Computed values

rev-vdW-DF2 gives the dissociation of CoH(PF<sub>3</sub>)<sub>4</sub>* into CoH(PF<sub>3</sub>)<sub>3</sub>* and PF<sub>3</sub>* on the Si-terminated CoSi<sub>2</sub>(111) slab precovered by N(CH<sub>3</sub>)<sub>2</sub> at 2.7 per nm² (A = 1.49 nm²) a Co-P distance in the transition state (breaking bond) of 3.19 Å, a magnitude of the transition state's imaginary frequency (rigid slab) of 33 cm-1, a net Bader charge on the adsorbate in the transition state of -0.84 e and a zero-point correction to the forward barrier of -0.12 eV.